Computed values

GLLB-SC gives an ultrathin sheet of ordered Hf₀.₅Zr₀.₅S₂ (uniaxial strain of +2.4% parallel to the shortest primitive vector) a direction-averaged hole mass mh (harmonic mean) of 0.302 m_0.
LDA gives monoclinic Ga1 In2 Se3 in C2/m, #12 (remark: without LO-TO splitting) a highest Γ-point phonon frequency of 248 cm^-1.